DFT results

With hybrid DFT (HSE06), we obtain for BaLaCuS₃ (barium lanthanum copper sulfide) [Pnma] a calculated band gap of 1.92 eV.
Calculations on the (0 0 1) surface of Li₂TiSnO₂(AsO₄)₂ [P2₁/m] (against: Si) with band alignment (HSE06, as a correction to r2SCAN+rVV10) (remark: from the mean of two faces 0.6 eV apart; about 1.2 eV more on a face of like energy) yield a barrier for holes from silicon by HSE06 at the most stable face of 2.38 eV.
With hybrid DFT (HSE06), we obtain for BaSnS2 [R-3] a magnetic moment of 0.00 μB/atom.
With DFT (r2SCAN), we obtain for V₁₀Re₃Fe₃Sb₂ (vanadium rhenium iron antimonide) [Pmm2] a magnetic moment of 0.24 μB/atom.
With r2SCAN+U, we obtain for Li₃Mo₄O₈ (lithium molybdenum oxide) [P2] a calculated least direct gap of 1.44 eV.
With HSE06+D3, we obtain for ZnBeTe₂ (zinc beryllium telluride) [R3m] a calculated band gap of 2.45 eV.
Calculations on the (1 0 0) surface of B1 CaO with DFT (r2SCAN) yield a surface energy of 0.79 J/m2. Measurements on CaO (Fm-3m) find a mean surface energy of 1.31 J/m² (298 K, surface enthalpy).
Calculations on Ag16In7Ga8MoTe16Se16 [P2] with r2SCAN+rVV10 yield a formation energy of -0.36 eV/atom.
With r2SCAN+rVV10, we obtain for K₂BiS₂ (potassium bismuth sulfide) [P2₁/c] a formation energy of -0.96 eV/atom.
Calculations on the (0 0 1) surface of Ca₉Mo₂O₉ (calcium molybdenum oxide) [I4/mmm] with DFT (r2SCAN) yield a surface energy of 4.66 J/m2.
Calculations on intermetallic CsPt₅₀ [I4/m] with DFT (r2SCAN) (remark: the magnetic order is undecided) yield a magnetic moment of 0.24 μB/atom.
With DFT (r2SCAN), we obtain for Tl₂ZnB₂O₅ [C2] a volume of 16.3 Å³/atom.
Calculations on K₅ErMo₄O₁₆ (potassium erbium molybdenum oxide) [C2/c] with DFT (r2SCAN) yield a bulk modulus of 38 GPa.
Calculations on SrLa₂TaS₆Cl [P2₁] with DFT (r2SCAN) yield a bulk modulus of 47 GPa.
With DFT (r2SCAN), we obtain for AlTi₈Sn₇F₄₈ (aluminum titanium tin fluoride) [P4/mmm] a formation energy of -3.18 eV/atom.
With DFT (r2SCAN), we obtain for intermetallic RuIr₂Ga₄Sn [P4̄n2] a magnetic moment of 0.00 μB/atom.
With r2SCAN+rVV10, we obtain for Mg₃In₂Te₄ (magnesium indium telluride) [P3̄m1] a calculated band gap of 0.73 eV.
With DFT (r2SCAN), we obtain for SmBiO₃ (samarium bismuth oxide) [Ibca] (treated as non-magnetic) a volume of 16.7 Å³/atom.
Calculations on Sr₃Bi₄O₉ (strontium bismuth oxide) [P3] with r2SCAN+rVV10 yield a magnetic moment of 0.00 μB/atom.
With r2SCAN+rVV10, we obtain for Na₄P₂S₆ [C2/m] a calculated band gap of 3.21 eV.
With DFT (r2SCAN), we obtain for the (101̄2) surface of C40 TaSi₂ a surface energy of 2.27 J/m2.
With DFT (r2SCAN), we obtain for the (1 0 0) surface of Mg₁₅AlTe₈Se₈ [Cm] a surface energy of 0.44 J/m2.
With DFT (r2SCAN), we obtain for Al₂TeO₆ [P3̄1m] a formation energy of -2.29 eV/atom.
Calculations on ScCu₂Si₂ (scandium copper silicide) [I4/mmm] with DFT (r2SCAN) yield a density of 5.23 g/cm³, an energy above competing phases of -35 meV/atom, a cohesive energy of 4.76 eV/atom and a states at Fermi level of 0.20 per eV per atom.
With r2SCAN+rVV10, we obtain for a neutral tellurium monovacancy (V_Te) in Na₂BaHgTe₂ (sodium barium mercury telluride) [P3̄m1] a change of the net moment by a vacancy of 0.00 μB.
Calculations on the (11-20) surface of NaAg3Ta4O12 [R3c] with DFT (r2SCAN) yield a surface energy of 1.27 J/m2.
With hybrid DFT (HSE06), we obtain for Ba2MgH2S2 [I4/mmm] a magnetic moment of 0.00 μB/atom.
Calculations on Mg3Si4O10(OH)2 [P-1] with DFT (r2SCAN) yield a magnetic moment of 0.00 μB/atom.
Calculations on AuSnF9 [P-3] with r2SCAN+rVV10 yield a volume of 12.7 Å³/atom.
With DFT (r2SCAN), we obtain for dilute-limit Cu incorporation in Mn₅Co₃B₃₂ (manganese cobalt boride) [P2/m] a heat of solution of Cu of 1.74 eV, a heat of solution of Cu at saturation of 1.74 eV, a change of volume by one atom of Cu of 2.1 Å³ and an excess of the heat at saturation over that from the element of 0.00 eV.
Calculations on Dy₅Mo(BO₃)₆ [P3̄] with DFT (r2SCAN) (remark: 4f moments left out) yield a largest atomic moment of 1.78 μB, a magnetisation of 0.00 T and a lead of parallel spins over the best other order of -2.7 meV per magnetic atom.
Calculations on the (1 0 1) surface of Be₃WN₄ (beryllium tungsten nitride) [I4̄2m] with DFT (r2SCAN) yield a surface energy of 1.75 J/m2.